formula, symmetry, system, functional, M_tot per cell [Bohr magnetons], largest on-site spin moment [Bohr magnetons]
Sr4GeTeI2, "P2/m, #10", "neutral I vacancy defect (site 1 of 2), calculated in a cell of 32 atoms", DFT (r2SCAN), 1, 0.024